Simulation summary

[rev-vdW-DF2] low-cristobalite SiO2(101) (single-silanol coverage: 4.9 nm⁻²), band of the antisymmetric C-H stretch of CH2 bonded to two C (2 modes per cell) at the reacting site after the step O-H* + SiMe3(NC4H8) → O-SiMe2(NC4H8)* + CH4, slab model with a cell area of 1.6 nm² (remark: such values missed their lab check in r2SCAN+rVV10; the product may have lower forms): harmonic vibrational frequency (intensity-weighted average) = 3021 cm^-1